Q: What does DFT (LDA) give for a sheet of MoTe2 (+1.5% uniaxial strain in its plane, at right angles to a shortest lattice vector)?
A: The strain energy per atom is 2.151 meV per atom and the uniaxial stress as force per unit width (positive for tension) is 1.307 N/m.